First-principles data

crystal	system	theory	remark	force experienced by the projectile [eV/Å]	distance between the projectile and the nearest F atom [angstrom]	depth of the impinging particle referenced to the topmost atom of the host (positive downwards) [angstrom]	projectile's kinetic energy [eV]
fluorinated (-111) surface of monoclinic HfO$_2$ with 18.3 fluorine atoms per square nanometer	one impact of a neutral 75 eV Ar atom, normal incidence, aimed 0.1 Å from the highest Hf atom, on a line passing 0.54 Å from an F 1.8 Å above the top and 0.10 Å from an Hf at the top, slab at 0 K, at the moment of greatest force on the projectile	r2SCAN molecular dynamics	one trajectory, not a mean	53.4	1.24	-2.63	45.13